DFT results

a free-standing (111) film of 6 cation layers cut from polar orthorhombic (Pca21) ZrO2, polar axis c, with 1 × (OH⁻ added on the positive face and H⁺ added on the negative face), doped with 1 Al for Zr and 1 interstitial H per 46 Å² cell, dopants in the outermost cation layer at the polarization's negative face
functional: r²SCAN+rVV10
remark: this method missed its lab check; includes a lasting rearrangement of the host
E_seg (referenced to the film center, negative if favorable): -1.149 eV per Al

unsupported (0001) film of hexagonal (P-3m1) La2O3, 6 cation layers thick, surface-doped with 1 Al for La per 53 Å² cell (outermost cation layer), 2×2, clean, cell for indices 3.9 × 3.9 × 6.1 Å
functional: r²SCAN on r²SCAN+rVV10 geometries
remark: the same calculation in r2SCAN+rVV10 missed its lab check; includes a lasting rearrangement of the host
E_seg (referenced to the film center, negative if favorable): -0.341 eV per Al